Zn2PtTa [P4mm] | DFT (r2SCAN) | calculated bandgap energy 0.00 eV
Pt2RhMg3 (10-10) surface [P-3m1], 3.8 Å thin film | optPBE-vdW (remark: doubtful: it includes the strain energy of another functional's geometry) | E_surf 1.74 J m-2